First-principles data

- Be2SiS4 (Pmn21): r2SCAN meta-GGA magnetization M 0.0 μ_B/atom
- NaMg2Sn2 (P-3m1): r2SCAN meta-GGA magnetization M 0.0 μ_B/atom
- Au2HgTl2Bi (Fmm2): DFT (PBE) magnetization M 0.0 μ_B/atom
- La2Zn2I (R-3m): r2SCAN meta-GGA magnetization M 0.0 μ_B/atom
- tricalcium uranate (R-3): r2SCAN meta-GGA magnetization M 0.0 μ_B/atom
- NaCaIrH6 (F-43m): r2SCAN meta-GGA magnetization M 0.0 μ_B/atom
- NaCd4P3 (R-3m): rev-vdW-DF2 magnetization M 0.0 μ_B/atom
- Li4Ge5O12 (C2/c): r2SCAN meta-GGA magnetization M 0.0 μ_B/atom
- Mg4Hg3F12 (R3): r2SCAN+rVV10 magnetization M 0.0 μ_B/atom
- Cs2TlIrBr6 (P63mc): r2SCAN meta-GGA magnetization M 0.0 μ_B/atom
- BeSnF4 (Pmn21): DFT (PBEsol) magnetization M 0.0 μ_B/atom
- Y3Os8B6 (Fmmm): DFT (PBE) magnetization M 0.0 μ_B/atom
- Ac3AgGeO7 (P63): r2SCAN meta-GGA magnetization M 0.0 μ_B/atom
- RbBe2F5 (P31m): DFT (PBEsol) magnetization M 0.0 μ_B/atom
- ThCoP (Pnma): r2SCAN meta-GGA magnetization M 0.0 μ_B/atom
- Cs2HgO2 (I4/mmm): r2SCAN meta-GGA magnetization M 0.0 μ_B/atom
- Ba2Mg (I4/mcm): r2SCAN meta-GGA magnetization M 0.1 μ_B/atom
- NbVO5 (Cmcm): r2SCAN+rVV10 magnetization M 0.0 μ_B/atom
- CuZnS2 (P-3m1): r2SCAN+rVV10 magnetization M 0.0 μ_B/atom
- sodium magnesium phosphate (I-4): r2SCAN meta-GGA magnetization M 0.0 μ_B/atom
- RbBaLuF6 (P312): r2SCAN meta-GGA magnetization M 0.0 μ_B/atom
- Ta2BeGe2 (P4/mbm): DFT (PBEsol) magnetization M 0.0 μ_B/atom
- CrBO3 (R-3c): r2SCAN+U+rVV10 magnetization M 0.0 μ_B/atom
- Cs2Ca2O3 (P21/c): r2SCAN+rVV10 magnetization M 0.0 μ_B/atom